{"compound": "tetragonal intermetallic RhPb₂(101) surface", "space_group": "I4/mcm", "system": "11.0 Å film", "method": "DFT-r2SCAN", "work function [eV]": 4.03}
{"compound": "cubic CGe₃Si₄", "space_group": "P4̄3m", "method": "DFT-PBEsol", "volume [Å³ per atom]": 18.1}
{"compound": "monoclinic intermetallic Fe₃Au₅", "space_group": "P2/m", "method": "DFT-PBEsol", "remark": "doubtful: it includes the strain energy of another functional's geometry", "formation energy [eV per atom]": 0.23}
{"compound": "hexagonal ClTeY(112̄0) surface", "space_group": "P6₃mc", "system": "4.2 Å film", "method": "HSE06@PBE", "calculated band gap [eV]": 2.93}
{"compound": "monoclinic intermetallic CuSn₄AuBi₄", "space_group": "C2", "method": "DFT-PBE", "density of states within about 0.2 eV of the Fermi level [states/eV per atom]": 0.518}
{"compound": "cubic hafnium zirconium nitride (Hf₃ZrN₄)", "space_group": "Pm3̄m", "method": "MS2", "volume [Å³ per atom]": 11.5}
{"compound": "WSeTe", "space_group": "P63mc", "system": "Sn substituting for W, under -1.5% of biaxial strain in the (0001) plane, 1 in 8", "method": "r2SCAN+rVV10", "remark": "doubtful: it includes the strain energy of another functional's geometry", "substitution energy [eV]": 3.77}
{"compound": "Ti3CrN4", "space_group": "C2/m", "system": "(010) surface, 5.9 Å film", "method": "optB88-vdW", "calculated band gap [eV]": 0.00}